DFT results

With r²SCAN, we obtain for interstitial C at the Σ23 (5 -14 3)/(-5 -13 6) asymmetric GB of bcc Mo, θ = 40.5° (ML-potential energy ranking 8 of 82 (1 = lowest energy), solute loading 0.66 atoms per nm²) (remark: not checked against measurements) a segregation energy from its most stable site in bulk Mo (negative if bound) of -1.98 eV.